First-principles data

When KAgMnBr6 (space group P312) is calculated with r2SCAN+U+rVV10 shifted to the HSE06 gap, the theoretical offset of the absorption onset above the band gap is 0.16 eV, the direct absorption edge (α = 10 μm⁻¹) is 0.79 eV, the direct optical absorption coefficient α at λ = 589 nm is 29 per μm and the photovoltaic efficiency limit of a 0.5 μm film from direct optical transitions is 15.9 %.